When the (110) surface of chalcopyrite InGaP2 (terminated by P over InGa) is calculated with DFT-r2SCAN, the surface formation energy is 0.8 J m⁻².
When the (100) surface of Ba2FeGe2O7 (#113) (terminated by Ba over O and GeO) is calculated with r2SCAN+U, the surface formation energy is 1.1 J m⁻².
When the (10-11) surface of manganese selenophosphate (MnPSe3) (#148) (terminated by Se over Mn, Se, Se and P) is calculated with r2SCAN+rVV10, the surface formation energy is 0.5 J m⁻².
When the (101) surface of BaGd2PdO5 (#127) (terminated by Gd over 2 O) is calculated with DFT-r2SCAN, the surface formation energy is 1.3 J m⁻².
When the (0001) surface of Gd2CBr (#194) (terminated by half a plane of Br over Gd) is calculated with DFT-r2SCAN, the surface formation energy is 0.4 J m⁻².
When the (101) surface of Ba2HgS3 (#62) (terminated by Ba over S, S and S) is calculated with r2SCAN+rVV10, the surface formation energy is 0.7 J m⁻².
We ran DFT-r2SCAN on the (100) surface of NiPt8 (#139) (terminated by half a plane of NiPt2 over 3 Pt) and found that its surface formation energy is 2.1 J m⁻².
When the (001) surface of Sn3GeTe4 (P4/mmm) (ending in half a plane of SnTe over SnTe and GeTe) is calculated with r2SCAN+rVV10, the surface formation energy is 0.4 J m⁻².
When the (100) surface of MgGaN (#129) (terminated by MgGaN over MgGaN) is calculated with DFT-r2SCAN, the surface formation energy is 1.4 J m⁻².
When the (130) surface of Bi3GaO6 (#36) (terminated by O over Bi2O) is calculated with DFT-r2SCAN, the surface formation energy is 0.4 J m⁻².
We ran DFT-r2SCAN on the (20-1) surface of Ba2Pd(AsO4)2 (#12) (terminated by Ba over O) and found that its surface formation energy is 0.5 J m⁻².
We ran r2SCAN+U on the (101) surface of Mg4NiO5 (#12) (terminated by Mg4NiO5 over Mg4NiO5) and found that its surface formation energy is 1.1 J m⁻².
When the (010) surface of SrSiN2 (#14) (terminated by Sr over N) is calculated with DFT-r2SCAN, the surface formation energy is 1.6 J m⁻².
When the (211) surface of cubic lanthanum titanium trioxide (#221) (terminated by half a plane of O over LaTiO) is calculated with DFT-r2SCAN, the surface formation energy is 1.5 J m⁻².
We ran r2SCAN+U on the (10-1) surface of Ca2MnAl2Si3O12(OH) (#11) (terminated by half a plane of Al over O) and found that its surface formation energy is 1.5 J m⁻².
We ran DFT-r2SCAN on the (100) surface of RbNaLi6Si2O8 (#12) (terminated by Rb over 2 O) and found that its surface formation energy is 0.7 J m⁻².
We ran DFT-r2SCAN on the (110) surface of Mg6Pd (#63) (terminated by Mg over 2 Mg) and found that its surface formation energy is 0.8 J m⁻².
When the (0001) surface of chromium heminitride (Cr2N) (#162) (terminated by half a plane of N over Cr) is calculated with DFT-r2SCAN, the surface formation energy is 2.3 J m⁻².
We ran DFT-r2SCAN on the (110) surface of FeSi-type osmium monosilicide (terminated by Si over OsSi) and found that its surface formation energy is 2.4 J m⁻².
We ran DFT-r2SCAN on the (010) surface of AgMoO2(PO4) (P21/c) (ending in Ag over O and AgO) and found that its surface formation energy is 0.4 J m⁻².
When the (0001) surface of Gd2(C3H2O6)3·6H2O (#155) (terminated by 3 H over 3 H, 3 O and Gd) is calculated with r2SCAN+rVV10, the surface formation energy is 0.4 J m⁻².
We ran DFT-r2SCAN on the (0001) surface of 3R-calcium disilicide (#166) (terminated by half a plane of Ca over Si) and found that its surface formation energy is 1.2 J m⁻².
We ran DFT-r2SCAN on the (010) surface of Sr2YGaS5 (Cmc21) (ending in S over S) and found that its surface formation energy is 0.5 J m⁻².
We ran r2SCAN+rVV10 on the (11-20) surface of Hg5Te4S (#160) (terminated by Hg5Te4S over Hg5Te4S) and found that its surface formation energy is 0.2 J m⁻².